Calculated properties

Q: What does r2SCAN give for N substituting for O in Hf3ZrO (Pm-3m) (1 in 8)?
A: The a-axis length is 4.509 angstrom, the ⟨dNN⟩ (dopant site, 6-fold coordination) is 2.231 angstrom and the ΔV_atom/V_atom is 0.017 %.

Q: What does r²SCAN+rVV10 give for Sn2InSbTe5 (P21)?
A: The a-axis length is 4.324 angstrom, the cell parameter along the b axis is 14.17 angstrom, the c is 9.972 angstrom, the theoretical density is 6.174 g/cm³, the ⟨dNN⟩ is 2.891 angstrom and the conventional unit cell angle β is 101.7 °.

Q: What does r2SCAN give for P substituting for O (site 2 of 2) in ScInO3 (R3) (1 in 24)?
A: The a-axis length is 5.490 angstrom, the c is 15.18 angstrom and the ΔV_atom/V_atom is 2.644 %.

Task: estimate the r2SCAN result for Nb on the Zr site in AsAuZr4 (P4/mcc) (1 of 16 replaced).
Answer: a-axis length 6.641 angstrom, c 5.523 angstrom, ⟨dNN⟩ (dopant site, 5-fold coordination) 2.835 angstrom and ΔV_atom/V_atom -0.989 %